At the RPBE on rescaled rev-vdW-DF2 geometries level, a layer of atomic F on the Ru/Si-terminated CsCl-type RuSi(110) surface (F coverage of 5.5 atoms/nm²) (remark: the same calculation in rev-vdW-DF2 missed its lab check on pure metals; metastable, as a structure with another adatom moved lies lower) shows an average adsorption energy per F atom relative to HF(g) − ½ H2(g), negative if exothermic of -0.59 eV.
At the RPBE on rescaled rev-vdW-DF2 geometries level, the Al/Ni-terminated NiAl(110) surface covered by a layer of F atoms (F coverage of 5.7 atoms/nm²) (remark: the same calculation in rev-vdW-DF2 missed its lab check on pure metals) shows an average adsorption energy per F atom relative to HF(g) − ½ H2(g), negative if exothermic of -0.83 eV.
According to RPBE on rescaled rev-vdW-DF2 geometries, a layer of atomic F on the Si/Ti-terminated C54-TiSi2(131) surface (axes a < b < c, 9.5 F atoms/nm²) (remark: the same calculation in rev-vdW-DF2 missed its lab check on pure metals; metastable, as a structure with a displaced host atom lies lower) has an average adsorption energy per F atom relative to HF(g) − ½ H2(g), negative if exothermic of -1.09 eV.